First-principles data

Calculations on the loss of F⁻ from RuF₂(CO)₂ on gas-phase electron attachment to leave neutral RuF(CO)₂ with r2SCAN-D4//ωB97X-D3(BJ) (remark: not checked against measurements; a ground state's spin is unsure) yield a 0 K thermochemical threshold energy of 0.18 eV.
With PBE0-D3(BJ)//ωB97X-D3(BJ), we obtain for the dissociation of gas-phase InCl(NH₃) on electron capture into neutral Cl and a loose fragment complex of overall formula In(NH₃)⁻ (remark: not checked against measurements) a 0 K thermochemical threshold energy of 4.28 eV.
Calculations on the gas-phase dissociative electron attachment e⁻ + Al(OEt)3 → Al(OEt)2 + OEt⁻ with PBE0-D3(BJ)//ωB97X-D3(BJ) (remark: not checked against measurements) yield a 0 K thermochemical threshold energy of 3.13 eV.
With r2SCAN-D4//ωB97X-D3(BJ), we obtain for the gas-phase dissociative electron attachment e⁻ + Ge(dmamp)2 → Ge(dmamp) + dmamp⁻ (dmamp: 1-dimethylamino-2-methyl-2-propoxo) (remark: not checked against measurements) a 0 K thermochemical threshold energy of 2.06 eV.
With CCSD(T)//ωB97X-D3(BJ), we obtain for the gas-phase dissociative ionization e⁻ + P(tBu)Cl2 → PCl2⁺ + tBu + 2 e⁻ (remark: not checked against measurements) a 0 K thermochemical threshold energy of 11.44 eV.
With r2SCAN-D4//ωB97X-D3(BJ), we obtain for the gas-phase dissociative ionization e⁻ + SbH2Et → SbH2 + C2H5⁺ + 2 e⁻ (remark: not checked against measurements) a 0 K thermochemical threshold energy of 10.31 eV.
Calculations on the gas-phase dissociative electron attachment e⁻ + GeCl3I → GeCl3⁻ + I with PBE0-D3(BJ)//ωB97X-D3(BJ) (remark: not checked against measurements) yield a 0 K thermochemical threshold energy of -1.22 eV.
Calculations on the gas-phase dissociative ionization e⁻ + MoHCl4 → MoHCl3⁺ + Cl + 2 e⁻ with PBE0-D3(BJ)//ωB97X-D3(BJ) (remark: not checked against measurements) yield a 0 K thermochemical threshold energy of 11.25 eV.
With PBE0-D3(BJ)//ωB97X-D3(BJ), we obtain for the process ClF₃(g) + e⁻ → ClF₂(g) + F⁺(g) + 2e⁻ (remark: not checked against measurements) a 0 K thermochemical threshold energy of 19.32 eV.
Calculations on the gas-phase dissociative ionization e⁻ + SiF3(OtBu) → SiF3 + OtBu⁺ (rearranged) + 2 e⁻ with B2GP-PLYP-D3(BJ)//ωB97X-D3(BJ) (remark: not checked against measurements) yield a 0 K thermochemical threshold energy of 11.33 eV.
With PBE0-D3(BJ)//ωB97X-D3(BJ), we obtain for the electron-impact fragmentation of SnFI₂ gas into a rearranged SnI₂⁺ cation and the atomic anion F⁻ (remark: not checked against measurements) a 0 K thermochemical threshold energy of 8.51 eV.
With PBE0-D3(BJ)//ωB97X-D3(BJ), we obtain for O-atom loss on electron ionization of gaseous MnOBr₂ (products: MnBr₂⁺ + O + 2 e⁻) (remark: not checked against measurements) a 0 K thermochemical threshold energy of 12.43 eV.
With r2SCAN-D4//ωB97X-D3(BJ), we obtain for the gas-phase dissociative electron attachment e⁻ + AlH2Me → AlHMe⁻ + H (remark: not checked against measurements) a 0 K thermochemical threshold energy of 2.66 eV.
Calculations on the reaction Nb(SH)₅(g) + e⁻ → Nb(SH)₄⁻(g) + SH(g) with B2GP-PLYP-D3(BJ)//ωB97X-D3(BJ) (remark: not checked against measurements; a ground state's spin is unsure) yield a 0 K thermochemical threshold energy of 0.52 eV.
With ωB97M-V//ωB97X-D3(BJ), we obtain for the gas-phase dissociative ionization e⁻ + Sn(OH)(acac) → Sn(OH)⁺ + acac + 2 e⁻ (acac: acetylacetonato) (remark: not checked against measurements) a 0 K thermochemical threshold energy of 10.60 eV.
Calculations on F-atom loss on electron ionization of gaseous RuF₅ (products: RuF₄⁺ + F + 2 e⁻) with PBE0-D3(BJ)//ωB97X-D3(BJ) (remark: not checked against measurements; a ground state's spin is unsure) yield a 0 K thermochemical threshold energy of 14.16 eV.